- C1 In2 Ni6 in P4/mmm, Ge substituting for C, substituted fraction x = 1/4: HSE06 substitution energy 0.48 eV
- GaAsO4 in C2221: optPBE-vdW (remark: doubtful: it includes the strain energy of another functional's geometry) formation energy -1.55 eV per atom [experiment: GaAsO4 (P3121): formation enthalpy = -240.6 kcal/mol (298 K)]
- Ba3MnGe2O8 in P-3m1, neutral O vacancy (2-fold site), 28-atom cell: HSE06 calculated widest gap near the Fermi level 3.468 eV, calculated gap between filled and empty levels 3.468 eV, net spin moment of the cell 10 μB, largest spin moment on one atom 4.580 μB
- Mo1 P4 Ta2 W1 in P-6m2, (11-20) surface, 8.1 Å thick: r²SCAN work function 4.40 eV
- La1 Rh1 Sn5 in P4/mmm, Ga substituting for Sn (11-fold site), substituted fraction x = 1/20: r²SCAN (remark: doubtful: the cells may differ in a second way, such as a distortion that only some of them made, so their differences needn't come from the stated change) substitution energy -0.42 eV
- NbMo in P4/nmm, (100) surface, 9.0 Å film: r²SCAN+SOC (remark: doubtful) density of states within about 0.2 eV of the Fermi level 0.870 states/eV per atom
- Al4 Cu1 Pd1 Sc2 in Amm2, (1 1 0) surface, 8.8 Å thick: HSE06 (remark: doubtful: it includes the strain energy of another functional's geometry) surface energy 1.93 J/m²
- Nb1 Rh5 in Cmmm, (1 0 0) surface, 5.7 Å thick: PBEsol work function 4.85 eV
- As2 Ga4 N1 P1 in Amm2, neutral Ga vacancy (next to 2 N), pure-element reservoirs, 32-atom supercell: r²SCAN+D4 formation energy 2.30 eV
- K3Sb2 in C2/c, Ca substituting for K (14-fold site), 1 in 18: r²SCAN lattice constant a 9.131 Å, lattice constant b 9.556 Å, lattice constant c 9.103 Å, mean distance from the doped site to its 14 nearest neighbours 3.924 Å, change in volume per atom -2.478 %
- Be2 Li1 Na1 Sb2 in P4mm: r²SCAN volume 20.1 Å³ per atom
- Cr1 V7 in I4/mmm, (1 0 0) surface, 6.2 Å thick: r²SCAN+rVV10 work function 4.99 eV
- In3 Se8 Ti1 Zr3 in R-3m, neutral In vacancy, supercell of 30 atoms: r²SCAN density of states within about 0.4 eV of the Fermi level 0.545 states/eV per atom
- Hf3 Mn1 N1 in Cmcm: r²SCAN+rVV10 volume 15.4 Å³ per atom
- Al3 Co1 Ni1 W3 in P-62c: optB88-vdW density of states within about 0.4 eV of the Fermi level 0.781 states/eV per atom
- Al1 In1 S2 in I4/mcm, (1 0 0) surface, 11.7 Å thick: SCAN+rVV10 (remark: doubtful: it includes the strain energy of another functional's geometry) surface energy 0.27 J/m²
- C1 Ga1 Hf1 Ti1 in P-3m1, Ge substituting for C (next to 6 Ti), substituted fraction x = 1/8: r²SCAN+D3(BJ)-ATM substitution energy 3.01 eV
- Ga1 In5 Sb6 in C2, (1 0 0) surface, 13.7 Å thick: r²SCAN+D4 electron affinity 3.97 eV
- B1 Ni2 in Fm-3m, (3 1 1) surface, 8.7 Å thick: HSE06 work function 4.37 eV
- Co1 Ni1 in Pnma: r²SCAN lattice constant a 4.215 Å, lattice constant b 4.007 Å, lattice constant c 5.025 Å, density 9.206 g/cm³, mean distance to the nearest neighbour 2.441 Å, shortest distance between two atoms 2.437 Å
- Si2GeSn in Ama2, neutral Sn vacancy, 32-atom cell: HSE06 calculated gap between filled and empty levels 0.000 eV
- Ca2RuH6 in Fm-3m, (111) surface, 4.1 Å film: HSE12s ionization potential 4.72 eV
- Mo1 V3 in Fm-3m: r²SCAN density of states within about 0.2 eV of the Fermi level 1.400 states/eV per atom, mean Fermi velocity 4.247 10⁵ m/s
- Cd1 Mg2 Se5 Zn2 in I-4m2, (1 0 0) surface, 6.2 Å thick: r²SCAN surface energy 0.48 J/m²